DFT results

According to ωB97M-V//ωB97X-D3(BJ), gaseous SbHF (name: fluorohydridoantimony) has a Sb 5p AO contribution to the excess-electron MO (optimized anion) of 94 %, a F 2p AO contribution to the excess-electron MO (optimized anion) of 4 % and a r_rms of the extra electron's orbital in the relaxed anion of 1.9 Å.

According to ωB97M-V//ωB97X-D3(BJ), gaseous SbI (name: antimony monoiodide) has a Sb 5p AO contribution to the excess-electron MO (optimized anion) of 93 %, an I 5p AO contribution to the excess-electron MO (optimized anion) of 6 % and a r_rms of the extra electron's orbital in the relaxed anion of 2.0 Å.